crystal, space group, method, enthalpy of formation [eV per atom]
rhombohedral Tm3HoO6, R3, DFT-PBE, -3.59
hexagonal HgLi3, P6/mmm, DFT (r2SCAN), -0.17